DFT results

HSE gives C on O's site next to Nb on Zr's site in monoclinic ZrO2 (space group P21/c) (charge -2, spin 1/2, on the O site with 4 Zr at a mean 2.21 Å, about C1 symmetry, nucleus: C with 1 Nb at 2.02 Å and 3 Zr at 2.15 to 2.21 Å, part of the defect, 2.02 Å from the atom with the most spin) a smallest-magnitude principal value of the ¹³C hyperfine tensor of -8.76 MHz, a middle principal component of the carbon-13 HFC tensor (ordered by magnitude) of -14.4 MHz, a largest-magnitude principal component of the carbon-13 HFC tensor of -19.1 MHz and a core polarisation term of the ¹³C isotropic HFCC of 2.31 MHz.
HISS predicts that C on the O site (C(O)) in ferroelectric orthorhombic HfO₂ (4-coordinate O site, mean O–Hf bond length 2.18 Å, spin-only moments 0 μB (charge +6) and 1 μB (charge +5), charge +5 in a higher-lying local minimum) (remark: it has rearranged away from the named sites; one charge is never the lowest (negative U); an unsure charge correction; a lower structure may be missing; such values missed their lab check) has a PL band width W(0 K) for electron capture by the +6 state of 0.47 eV and a full width at half maximum of the emission band at 0 K for hole capture at charge +5 of 0.56 eV.
r2SCAN+rVV10 predicts that one NH3 molecule in organosilicate glass (SiCOH) with 25% of its bridges as Si-CH₂-Si (Si₃₂C₁₆O₄₈H₃₂ model) (at one cell's bottleneck, in a ring of 10 Si, 3 C and 7 O atoms, centred 2.07 Å from the nearest atom of the undisturbed glass, closest contact H to O 1.94 Å) (remark: not checked against measurements; the glass is a bond-switching model) has an activation energy for permeation, from the gas phase to the top of the easiest path through the glass of 0.27 eV, an overall diffusion barrier along the optimal minimum-energy path (MEP) through the glass, referenced to the lowest-energy site of 0.75 eV and a ZPE correction to the activation energy of permeation of 0.09 eV.
ωB97M-V//ωB97X-D3(BJ) predicts that the product complex (PC) for the ligand exchange MoBr₄(g) + AlI₃(g) → MoBr₃I(g) + AlBrI₂(g) (2S+1 = 3) (remark: not checked against measurements) has a H − H(separated reactants) at 298 K of -80.7 kJ mol⁻¹.
r²SCAN predicts that Ca on the Y site adjacent to Zr on the Y site (Ca(Y)–Zr(Y)) in cubic Y₂O₃ (space group #206) (most favourable atomic arrangement for each defect charge) (remark: the supercell may bias an open shell's anisotropy; not checked against measurements) has a lowest (most negative or least positive) strain derivative of the formation energy among defect orientations, (001) biaxial tension, charge state -1, Fermi level at the valence band maximum of 11 meV/%, a biaxial strain coefficient of the defect formation energy ((001) plane, tensile positive), highest value over all orientations, charge state -1, Fermi energy at the valence-band edge of 38 meV/%, a rate of change of the formation energy with uniaxial-stress tensile strain along [110], q = -1, Fermi energy at the valence band edge, lowest value over orientations of -13 meV/% and a strain coefficient of the formation energy (tension positive) for uniaxial loading along [110] with free lateral relaxation, most positive over orientations, charge -1, Fermi level at EV of 29 meV/%.
transition-state theory on HSE06-D3(BJ)//r2SCAN+rVV10 with a ωB97M-V cluster correction predicts that the reaction O-Nb(OEt)4* + H2O → O-Nb(OH)(OEt)3* + EtOH (co-reactant's ligand exchange; following O-H* + Nb(OEt)5 → O-Nb(OEt)4* + EtOH; the grafted Nb is bonded to one O and one OH of the surface) on α-cristobalite SiO₂(101) surface with 4.9 single silanol groups/nm² (simulation cell of area 1.63 nm²) (remark: r2SCAN+rVV10 missed its lab check on barriers; the products lie above the transition state) has a log10 of the number of barrier crossings per second per free site from the gas at 1 Torr and 400 °C of 5.0, a base-10 logarithm of the forward reaction rate constant (s⁻¹) from the adsorbed complex at 100 °C of 9.5, a base-10 logarithm of the forward reaction rate constant (s⁻¹) from the adsorbed complex at 200 °C of 10.1, a base-10 logarithm of the forward reaction rate constant (s⁻¹) from the adsorbed complex at 300 °C of 10.5 and a base-10 logarithm of the forward reaction rate constant (s⁻¹) from the adsorbed complex at 400 °C of 10.8.
DD-PBE0 on HSE06 geometries gives N on the O site adjacent to a Si antisite on the Hf site (N(O)–Si(Hf)) in hafnon (HfSiO₄) (charge -2, spin 1/2, about C1 symmetry, nucleus: N with 2 Si at 1.65 to 1.68 Å and 1 Hf at 2.15 Å, part of the defect, 1.68 Å from the atom with the most spin) (remark: the sign means little, as η is near 1) a ¹⁴N nuclear quadrupole coupling constant of -1.07 MHz.
HSE predicts that H_ad–Cr_Mo complex, free-standing 2H-phase MoSe₂ single layer (remark: the same atoms are lower as another defect; such values missed their lab check) has an acceptor level (0/-) above Ev of 1.43 eV, an acceptor level (0/-) below Ec of 0.54 eV and a (0/-1) transition level referenced to vacuum of -4.29 eV.
LAK on r2SCAN geometries gives an O atom (bonded to 2 In and 1 Ga; 3.40 Å from the defect) at an O vacancy holding one H (charge +1; as H on metal; the missing O was bonded to 2 Ga and 1 Zn; nearest metals Ga at 1.9 Å, Ga at 1.9 Å, Zn at 2.3 Å, Zn at 3.6 Å and Zn at 3.7 Å) in amorphous In-Ga-Zn oxide (In:Ga:Zn = 1:4:1) (remark: such values missed their lab check; a learned potential made the glass) a ¹⁷O NMR quadrupolar coupling parameter C_Q of 4.75 MHz.
PBEsol ΔSCF on r2SCAN+rVV10 geometries predicts that a C atom (bonded to 3 H and C; one of 4 alike) of intact adsorbed Si(OEt)4 on clean (100)-oriented MgO surface (surface coverage 0.71 nm⁻²) (remark: not checked against measurements) has a core-level C 1s binding-energy shift relative to C bonded to 3 H and C in gaseous Si(OEt)4 of -0.81 eV.
RPBE//rev-vdW-DF2 gives the elementary step AlFI* → AlI* + F* on D0₂₃-type ZrAl₃(110) with Al termination (remark: this method puts whole depositions too far uphill) a reaction energy E_rxn, non-interacting separate adsorbates of 0.21 eV.
r²SCAN predicts that an O atom (bonded to 2 In and 2 Zn; 3.88 Å from the defect) at interstitial H (charge -1; as a hydroxyl; nearest metals Zn at 2.5 Å, In at 2.6 Å, In at 2.6 Å, In at 2.7 Å and In at 3.1 Å) in amorphous In-Zn oxide (In:Zn = 5:1) (remark: not checked against measurements; a learned potential made the glass; it may ionize in a larger cell; metals trap two of the electrons, and in HSE06 such forms are almost never as stable as charge +1; includes a lasting rearrangement of the glass; without the cell's charged background, about 0.2 eV higher per unit of positive charge; with the core hole its sign may differ) has an initial-state O 1s core-level binding energy shift relative to the O average in the defect-free film of -0.30 eV and an initial-state oxygen 1s core-electron binding energy minus that of the same atom without the defect of -0.09 eV.
HSE predicts that C on the O site adjacent to Si on the Al site (C(O)–Si(Al)) in sapphire (Al₂O₃) (charge 0, spin 1/2, about C1 symmetry, nucleus: Al with 5 O at 1.87 to 2.05 Å and 1 C at 2.04 Å, 2.04 Å from the atom with the most spin) (remark: the isotropic part lacks core polarization) has a smallest-magnitude principal component of A(²⁷Al) of 59.0 MHz, an aluminum-27 A-tensor principal value ranked second by magnitude of 59.1 MHz and an aluminum-27 A-tensor principal value with the largest magnitude of 81.0 MHz.
r²SCAN gives the screw-oriented perfect dislocation in InP (space group #216) (Burgers vector 1/2⟨110⟩, line along ⟨110⟩, core structure: shuffle set, in the middle of a six-membered ring, dipole array with cores 20 Å apart) (remark: not checked against measurements) a minimum bond angle at the core of 90 degrees, a max. bond angle in the core region of 133 degrees, a lowest Voronoi volume change per atom with respect to the bulk, dislocation core of -3.0 % and a most positive relative deviation of a core atom's Voronoi cell volume from its bulk value of 1.0 %.
PBEsol on r2SCAN geometries predicts that substitutional Re on the Ta site in amorphous Ta₅₀Si₂₀N₃₀ (averaged over the different sites) (remark: not checked against measurements; a learned potential made the glass; sites were chosen for an easy hop of the host's atom) has a jump barrier into an adjacent tantalum vacancy of 1.95 eV.
PBE0-D3(BJ) on r2SCAN+rVV10 geometries gives the reaction Si-O + H2S → Si-SH + H-O of one molecule with one Si-O bond in glassy La₂Si₂O₇ (for one 1.61 Å Si–O bond chosen for a low-energy transition state, attacked Si bonded to 4 O, leaving O bonded to 1 Si and 2 La at 99° and 109° to that bond) (remark: a learned potential made the glass) a calculated Γ-point band gap of the cell before the molecule is introduced of 6.96 eV and a calculated zone-center band gap of the supercell with the intact molecule next to the reaction site of 6.91 eV.
r²SCAN gives interstitial W (Wᵢ) in NiSi₂ (space group #225) (remark: not checked against measurements) a heat of solution of W from bulk tungsten of 1.14 eV.
HSE06+D3(BJ)//r2SCAN+rVV10 gives a single Mo adatom on monolayer WSe2 under 1.5% of biaxial tension (remark: the same calculation in r2SCAN+rVV10 missed its lab check on metal adatoms) an adsorption energy referenced to the isolated gas-phase atom (negative if bound) of -1.026 eV.
LAK on r2SCAN geometries gives an O atom (bonded to 2 In and 2 Zn; to 2 In and 1 Zn without the defect; 3.15 Å from the defect) at an O vacancy with one H 4.3 Å away (charge -1; as H on metal; the missing O was bonded to 2 In and 2 Zn; the metals nearest to the vacant site are In at 1.7 Å, Zn at 1.9 Å, Zn at 2.0 Å, Zn at 2.6 Å and Zn at 3.3 Å) in amorphous 1:1:2 indium-gallium-zinc oxide (remark: such values missed their lab check; a learned potential made the glass; it may ionize in a larger cell; metals trap two of the electrons, and in HSE06 such forms are almost never as stable as charge +1; includes a lasting rearrangement of the glass) a ¹⁷O NMR quadrupolar coupling parameter C_Q of -3.06 MHz.
dielectric-dependent range-separated hybrid r2SCAN predicts that H_ad–Sn_W complex, free-standing 2H-phase WS₂ single layer has a most positive stable charge state of 1 e and a most negative stable charge state of -1 e.
ωB97M-V/C-PCM//B3LYP-D4 gives H₂F₃⁻ attack on a Si(CH₃)₂(NH₂)-NHSiH₃ cluster representing SiCN with Si–N bond rupture in aqueous medium (explicit solvation by 3 further H2O, 1 mol dm⁻³ etchant, by an associative mechanism) (remark: this method missed its lab check; probably overstates the barrier, as another protonated group would leave first; ωB97M-V's Si-N barriers are far below those from measured etch rates) a Δ‡G at 25 °C (greatest increase from the reactants or any preceding local minimum) of 55.0 kJ mol⁻¹ and a decadic logarithm of the Eyring–Polanyi rate per bond in s⁻¹ at 25 °C with etchant at 1 mol dm⁻³ of 3.2.
ωB97M-V/C-PCM//B3LYP-D4 predicts that the aqueous cleavage of the Si-O bond of Si(OH)3-OSO2OH (a cluster model of SiO2 in sulfuric acid) by water (helped by NH3) (explicit solvation by 3 further H2O, 1 mol dm⁻³ etchant, by an associative mechanism) (remark: this method missed its lab check) has a Δ‡G at 25 °C (greatest increase from the reactants or any preceding local minimum) of 46.2 kJ mol⁻¹ and a decadic logarithm of the Eyring–Polanyi rate per bond in s⁻¹ at 25 °C with etchant at 1 mol dm⁻³ of 4.7.
DFT-LDA predicts that ZrO₂:Nd (Pca2₁, 6.25% cation-site substitution, 1.56% of O sites vacant for charge balance) (film orientation (001), biaxial strain 0%, one Zr₃₀Nd₂O₆₃ SQS, switching path: uniform, via Pbcm, oxygen through the cation planes) (remark: the same calculation in r2SCAN+rVV10 missed its lab check; real films switch at far lower fields) has an intrinsic switching field from the maximum slope of the energy path, forward of 15.4 MV/cm and an intrinsic coercive field from the maximum slope of the switching path, backward of 14.8 MV/cm.
GGA-PBEsol gives diffusion of ruthenium along a Σ7 (321)[-111] symmetrical tilt grain boundary in face-centered cubic rhodium (remark: the same calculation in r2SCAN missed its lab check; not relaxed in its magnetic state) a ΔE for moving the solute from its most stable bulk Rh site to the segregation site (negative = downhill) of -0.03 eV.